* Si-I, complex of a substitutional C dopant and a Cl interstitial (C_Si–Clᵢ), total spin moment of 1 μB in the 0 charge state and 0 μB in the -1 charge state, with a metastable structure in the 0 charge state: HSE (remark: it has rearranged away from the named sites) ΔQ in the one-dimensional configuration coordinate diagram (0/-1) 3.38 amu^½ Å, largest single-atom relaxation between charge states 0 and -1 0.51 angstrom
* amorphous In2O3, In atom (with a share of the trapped electrons; neighbours O at 2.14, 2.22, 2.22 and 2.29 Å; nearest metal In at 3.04 Å; 1.91 Å from the defect) at an O vacancy (charge 0; the missing O was bonded to 4 In; nearest metals In at 1.9 Å, In at 2.0 Å, In at 2.4 Å, In at 2.5 Å and In at 3.6 Å): LAK on r²SCAN geometries (remark: such values missed their lab check, which had only other elements; a learned potential made the glass; it may ionize in a larger cell) quadrupole coupling constant C_Q of ¹¹⁵In -270 MHz, quadrupolar asymmetry parameter η_Q 0.59
* *MoOCl₃ → *MoCl₃ + *O on Mo(110) predosed with aluminum to 14.3 atoms nm⁻², lateral cell area: 1.12 nm²: harmonic transition-state theory on RPBE//rev-vdW-DF2 (remark: may be too fast, as any rise to the separated fragments isn't counted; further bonds break past the saddle) log10 of the reactive uptake coefficient per gas-surface collision at T = 300 °C 0.0
* the reaction Al(N(CH3)2)(acac)* → Al(N(CH3)2)* + acac* on Al/Ru-terminated RuAl(110), acac: acetylacetonate: optB88-vdW//rev-vdW-DF2 (remark: this method puts whole depositions too far uphill) reaction energy E_rxn, non-interacting separate adsorbates 0.83 eV
* clean Ta(110) surface, C atom (bonded to 2 H, C and S) of intact adsorbed EtSH, 0.81 nm⁻² coverage: r²SCAN ΔSCF on r²SCAN+rVV10 geometries (remark: not checked against measurements; at best metastable, as a reacted form is lower) core-level C 1s binding-energy shift (relative to C bonded to 2 H, C and S in gaseous EtSH, after adding the adsorbate-free surface's work function) -1.76 eV, initial-state part of the C 1s shift (relative to C bonded to 2 H, C and S in gaseous EtSH, after adding the adsorbate-free surface's work function) 1.21 eV, final-state (screening) part of the C 1s shift (relative to C bonded to 2 H, C and S in gaseous EtSH, after adding the adsorbate-free surface's work function) -2.97 eV
* RuTiP (P6̄2m): GGA-PBEsol (remark: not checked against measurements; the lattice has imaginary phonons at 295 K in one or more functionals) total Fermi surface area, summed over both spins 21.9 Å⁻², average Fermi velocity 2.17 ×10⁵ m/s, density of states at the Fermi level 1.03 states/(eV atom)
* hydrogenated amorphous silicon carbide (SiC:H) with 42% H (modelled as Si40C44H60), reaction Si-C + HCl → Si-Cl + H-C of one molecule with one Si-C bond, at one 1.88 Å bond picked as typical, with the attacked Si bonded to 4 C, and the leaving C to 2 H and 2 Si at angles of 107°, 108° and 111° to the bond: r²SCAN on r²SCAN+rVV10 geometries (remark: not checked against measurements; the glass is a bond-switching model) reactant complex energy with respect to the isolated molecule and the empty glass -0.05 eV
* a 3-atom Mn cluster on bare wurtzite ZnO(10-10), unreacted with the surface: r²SCAN+rVV10 (remark: this method missed its lab check; rests on an intact structure that is metastable against reacting with the surface) flat-lying to heaped or upright conversion energy 0.37 eV
* a-SiO₂ with 4.1 surface OH sites per nm², band of the C-H stretch of CH3 bonded to C (one mode per cell) at the reacting site before the step (O)2Hf(NEtMe)2* + H2O → (O)2Hf(NEtMe)(OH)* + HNEtMe (earlier: Hf(NEtMe)4 binds at O-H and loses NEtMe as HNEtMe, then the grafted group loses NEtMe as HNEtMe to another O-H), A_cell = 1.5 nm²: rev-vdW-DF2 (remark: such values missed their lab check in r2SCAN+rVV10; one small patch, and a learned potential made the glass) harmonic vibrational frequency 2994 1/cm
* Si₀.₅Ge₀.₅(100)-(2×1):Cl (one Cl per dimer atom), etch step H(g) → H (on the site's neighbour Si), with the surface's Si-Si parted (the first reaction of H• near the Ge-Si back bond of (*Ge)(*Si)(*SiCl)GeCl), near the site: one Si that starts bonded to Si at 2.35, Si at 2.37, Si at 2.38 and Ge at 2.41 Å, 1.22 nm² cell: transition-state theory on RPBE//r²SCAN+rVV10 (remark: r2SCAN+rVV10 missed its lab check on barriers; another bond may react more easily; one random arrangement of the alloy; semilocal DFT tends to lower or remove radicals' barriers; the saddle may be that of another motion) log10 of the forward rate per vacant site (s⁻¹) from the gas at a reactant partial pressure of 1 Torr and 25 °C 1.5, log10 of the forward rate per vacant site (s⁻¹) from the gas at a reactant partial pressure of 1 Torr and 250 °C 3.1, log10 of the forward rate per vacant site (s⁻¹) from the gas at a reactant partial pressure of 1 Torr and 600 °C 4.0
* monoclinic HfO2 (P21/c), W on Hf's site next to a vacancy of Hf, charge -3, spin 1/2, about C1 symmetry, nucleus: O with 1 W at 1.81 Å and 1 Hf at 2.06 Å, 1.81 Å from the atom with the most spin: r²SCAN on HSE06 geometries (remark: in a test radical the isotropic part was over 25% off the all-electron value) Fermi contact hyperfine coupling a_iso of ¹⁷O 1.89 MHz, ¹⁷O dipolar hyperfine coupling T (A∥ = a_iso + 2T) 2.52 MHz
* 5-atom Zn cluster on Ru(0001) covered by a full monolayer of H in fcc hollow sites, best structure from the search, no reaction with the substrate: GGA-PBEsol (remark: the same calculation in r2SCAN+rVV10 missed its lab check; a larger cell may hold a lower, longer shape) energy released per atom when isolated adatoms aggregate into the cluster (positive if exothermic) 0.51 eV, E_detach (one atom to an isolated adatom) 0.67 eV, energy per atom relative to the bulk metal 0.39 eV, E_bind per atom, free-atom reference (positive = stable) 1.20 eV
* monoclinic Ga₂O₃, complex of In at the Ga position and interstitial O (In_Ga–Oᵢ), defect charge -2, 3-fold O site (O–Ga 1.84–1.94 Å) and 6-fold Ga site (Ga–O 1.94–2.07 Å): r²SCAN q_Bader(O) averaged over 2 atoms 1.3 Å from the defect center -1.31 e, QTAIM charge of a single Ga atom 1.9 Å away from the defect centre 1.95 e, QTAIM charge of a single Ga atom 2.4 Å away from the defect centre 1.98 e, QTAIM charge of a single O atom 2.6 Å away from the defect centre -1.32 e, q_Bader(O) averaged over 2 atoms 2.7 Å from the defect center -1.31 e, QTAIM charge of a single O atom 2.8 Å away from the defect centre -1.31 e
* elementary step CH₃OH* + * → CH₃O* + H* on Rh(100): r²SCAN+rVV10//rev-vdW-DF2 (remark: not checked against measurements) reaction energy E_rxn, non-interacting separate adsorbates -0.49 eV
* added W atom in a-Cu₅₀Zr₅₀, geometry-optimized from the largest cavities, site average: RPBE on r²SCAN geometries (remark: not checked against measurements; a learned potential made the glass) solution energy with bulk tungsten as the reference state 1.15 eV
* single oxygen vacancy near the interface between (100)-oriented orthorhombic HfO₂ and the amorphous SiO₂ beneath it, at a depth of 1.8 Å inside the orthorhombic HfO₂, measured from interface 1, with 3 Hf nearest neighbours: r²SCAN (remark: one site in one model; one charge is only metastable; the defect moves or rebonds away from this site; the same calculation in HSE06 missed its lab check) position of the +2/+1 level above the valence-band top of orthorhombic HfO₂ 5.18 eV